{"formula": "IrCo3", "sg": "Pm-3m, No. 221", "case": "on the lattice of IrPd3", "xc": "DFT (r2SCAN)", "avg. NN distance rNN [Å]": 2.751, "average distance from the Co site to its 12 nearest neighbors [Å]": 2.751}
{"formula": "W2Co3Cu", "sg": "R-3m, No. 166", "xc": "hybrid DFT (HSE06)", "near-Fermi-level density of states (DOS, window half-width ≈ 0.2 eV) [states/eV per atom]": 0.361, "DOS spin polarization near EF [%]": -9.39, "isotropic shear modulus μ (Hill approximation) [GPa]": 106.3, "aggregate Young's modulus Y (VRH) [GPa]": 277.9, "elastic stiffness coefficient c11 [GPa]": 409.9, "elastic stiffness coefficient c12 [GPa]": 176.4}
{"formula": "NbRuCoTi", "sg": "F-43m, No. 216", "xc": "DFT (r2SCAN)", "remark": "not the ground state", "magnetization M [μB per atom]": 0.44}
{"formula": "VW2", "sg": "I4/mmm, No. 139", "xc": "DFT (LDA)", "cell volume per atom [Å³/atom]": 14.5}
{"formula": "LiN3", "sg": "R-3m", "case": "+3.38% shear strain between [0001] and [1-100]", "xc": "hybrid DFT (HSE06)", "calculated min. direct gap [eV]": 5.385}
{"formula": "aluminum selenide (Al2Se3)", "sg": "Pna2_1, No. 33", "xc": "DD-r2SCANH", "calculated min. direct gap [eV]": 2.149, "median photon energy hν for optical transitions [eV]": 6.337, "lab value": "Al2Se3 (wurtzite, P63mc): band gap 3.1 eV (298 K)"}
{"formula": "Co6HfGe4", "sg": "P-6m2, No. 187", "xc": "PET-OMat-S (machine-learned potential)", "bulk modulus B0 [GPa]": 181}
{"formula": "Fe3Pt4Cu", "sg": "P4/mmm", "xc": "hybrid DFT (HSE06)", "magnetization M [μB per atom]": 1.41}
{"formula": "Fe4PtNi", "sg": "Cmmm, No. 65", "case": "-1.6% biaxial strain in the (001) plane", "xc": "DFT-PBEsol", "near-Fermi-level density of states (DOS, window half-width ≈ 0.2 eV) [states/eV per atom]": 0.929, "DOS spin polarization near EF [%]": -25.52, "largest local magnetic moment (spin contribution) [μB]": 2.572, "E_strained − E_unstrained [meV per atom]": 2.812, "⟨σ∥⟩ (tension positive) [GPa]": -2.284}
{"formula": "NiCuAl2", "sg": "P4/mmm", "case": "-1% biaxial strain in the (001) plane", "xc": "LAK", "near-Fermi-level density of states (DOS, window half-width ≈ 0.2 eV) [states/eV per atom]": 0.219, "average electron speed at the Fermi level [10⁵ m/s]": 9.065}
{"formula": "In2Al2NAs3", "sg": "Cmmm", "xc": "DFT-PBEsol", "remark": "doubtful", "absorption index k at 589 nm": 2.749}
{"formula": "Ta2Co3NiSi4", "sg": "P-4m2", "case": "on the lattice of Hf2Co3NiSi4", "xc": "DFT-PBEsol", "magnetization M [μB per atom]": 0.07}